Calculated properties

At the HSE12s level, plutonium dodecaboride (Fm$\bar{3}$m) (uniaxial ε_[001] = +3%, ε$_{⊥}$ = 0) shows a mean density of states in a window of roughly ±0.4 eV centred on E$_{F}$ of 0.083 states/eV per atom, a spin polarisation near the Fermi level of 6.37 % and a largest single-site spin moment (m$_{max}$) of 4.508 Bohr magnetons.
According to GGA-PBEsol, AgAuMo$_{16}$ (C2/m) (+1.6% uniaxial deformation along [100]) has a mean density of states in a window of roughly ±0.4 eV centred on E$_{F}$ of 0.862 states/eV per atom, a total energy per atom referenced to zero strain of 1.232 meV atom⁻¹ and a σ (uniaxial, tension positive) of 1.627 GPa.
At the r²SCAN+rVV10 level, Nb$_{2}$SSe$_{9}$Sn$_{3}$ (P3m1) ((0001) in-plane biaxial strain of +4.5%) shows a mean density of states in a window of roughly ±0.4 eV centred on E$_{F}$ of 0.360 states/eV per atom, a total energy per atom referenced to zero strain of 40.70 meV atom⁻¹ and a half-trace of the in-plane stress tensor (compression negative) of 5.588 GPa.
According to GGA-PBEsol, ordered Cd$_{0.125}$Hg$_{0.875}$Te (C2/m) (at p = 2 GPa) has a mean density of states in a window of roughly ±0.4 eV centred on E$_{F}$ of 0.476 states/eV per atom.
According to r²SCAN, ordered Hf$_{1.5}$Ti$_{0.5}$BiAs (P$\bar{6}$m2) has a mean density of states in a window of roughly ±0.4 eV centred on E$_{F}$ of 0.353 states/eV per atom and a configurational energy (P3m1 ordering taken as zero) of 1.776 meV atom⁻¹.
According to GGA-PBEsol, ordered W$_{0.75}$Mo$_{0.25}$N (Pmm2) has a mean density of states in a window of roughly ±0.4 eV centred on E$_{F}$ of 0.516 states/eV per atom and a configurational energy (Imm2 ordering taken as zero) of -0.553 meV atom⁻¹.
According to vdW-DF2, Ag$_{3}$Al$_{4}$Ir$_{6}$Rh$_{3}$ (Cm) has a mean density of states in a window of roughly ±0.4 eV centred on E$_{F}$ of 0.858 states/eV per atom.
According to optB86b-vdW, Al$_{6}$Rh$_{5}$Ru (Cmmm) has a mean density of states in a window of roughly ±0.4 eV centred on E$_{F}$ of 0.180 states/eV per atom.
According to GGA-PBEsol, AuC$_{4}$Nb$_{8}$Sn$_{3}$ (Imm2) (at p = 1.5 GPa) has a mean density of states in a window of roughly ±0.4 eV centred on E$_{F}$ of 0.495 states/eV per atom.
According to WC, AlCNbTi (P$\bar{3}$m1) (P$\bar{3}$m1-ordered, unlike-pair fraction 17%) has a mean density of states in a window of roughly ±0.4 eV centred on E$_{F}$ of 0.366 states/eV per atom.
At the LDA level, NiRhTa$_{5}$V (P1) shows a mean density of states in a window of roughly ±0.4 eV centred on E$_{F}$ of 0.892 states/eV per atom.
According to GGA-PBEsol, Ge$_{3}$Mo$_{5}$ (I4/mcm) (-0.75% uniaxial deformation along [110]) has a mean density of states in a window of roughly ±0.4 eV centred on E$_{F}$ of 0.676 states/eV per atom, a total energy per atom referenced to zero strain of 0.853 meV atom⁻¹ and a σ (uniaxial, tension positive) of -2.454 GPa.
According to GGA-PBEsol, ordered In$_{0.625}$Ga$_{0.375}$Bi (C2/m) (remark: doubtful) has a mean density of states in a window of roughly ±0.4 eV centred on E$_{F}$ of 0.542 states/eV per atom.
At the HSE level, Cu$_{7}$Nb$_{6}$ (R$\bar{3}$m) shows a mean density of states in a window of roughly ±0.4 eV centred on E$_{F}$ of 0.695 states/eV per atom, a G$_{H}$ of 66.18 GPa, an aggregate Young's modulus Y (VRH) of 175.3 GPa, an elastic constant C$_{11}$ of 254.6 GPa, an elastic constant C$_{12}$ of 136.3 GPa and an elastic constant C$_{13}$ of 109.0 GPa.
At the revTPSS level, Mo$_{3}$Se$_{2}$Te$_{6}$Zr (P3m1) shows a mean density of states in a window of roughly ±0.4 eV centred on E$_{F}$ of 0.291 states/eV per atom.
At the GGA-PBEsol level, CoNi$_{2}$RuSi$_{8}$ (R$\bar{3}$m) shows a mean density of states in a window of roughly ±0.4 eV centred on E$_{F}$ of 0.272 states/eV per atom.
At the r²SCAN level, B$_{2}$Co$_{3}$Zn$_{2}$ (Cmmm) (alternating spin-up and spin-down (001) planes) (remark: doubtful: the average over energy may be far from the value at the Fermi level itself, and can even change the other way) shows a mean density of states in a window of roughly ±0.4 eV centred on E$_{F}$ of 0.481 states/eV per atom.
At the vdW-DF-cx level, Pt$_{3}$Se$_{5}$Te$_{3}$Zr (P3m1) shows a mean density of states in a window of roughly ±0.4 eV centred on E$_{F}$ of 0.321 states/eV per atom.
At the r²SCAN level, S$_{4}$Sn$_{3}$Te$_{4}$V (C2) shows a mean density of states in a window of roughly ±0.4 eV centred on E$_{F}$ of 0.413 states/eV per atom, a spin polarisation near the Fermi level of 23.93 % and a largest single-site spin moment (m$_{max}$) of 1.395 Bohr magnetons.
At the rev-vdW-DF2 level, PtS$_{10}$Sn$_{2}$Ta$_{2}$ (P$\bar{3}$m1) (lattice parameters set to PtSn$_{2}$V$_{2}$S$_{10}$ values) shows a mean density of states in a window of roughly ±0.4 eV centred on E$_{F}$ of 0.244 states/eV per atom.
According to r²SCAN, CoIrZr$_{2}$ (R$\bar{3}$m) ([110], [001] shear strain component = +1.5%) has a mean density of states in a window of roughly ±0.4 eV centred on E$_{F}$ of 0.492 states/eV per atom and a largest single-site spin moment (m$_{max}$) of 1.602 Bohr magnetons.
According to r²SCAN+rVV10, Sn3VS2Se6 (P3m1) has a mean density of states in a window of roughly ±0.4 eV centred on E$_{F}$ of 0.264 states/eV per atom, a spin polarisation near the Fermi level of 67.26 % and a largest single-site spin moment (m$_{max}$) of 1.611 Bohr magnetons.
At the vdW-DF2 level, NOV$_{4}$ (I4$_{1}$md) (lattice parameters set to Ti$_{4}$NO values) shows a mean density of states in a window of roughly ±0.4 eV centred on E$_{F}$ of 1.175 states/eV per atom.
At the SG4 level, silver arsenate (P$\bar{4}$3n) (at p = 6 GPa) shows a mean density of states in a window of roughly ±0.4 eV centred on E$_{F}$ of 0.308 states/eV per atom.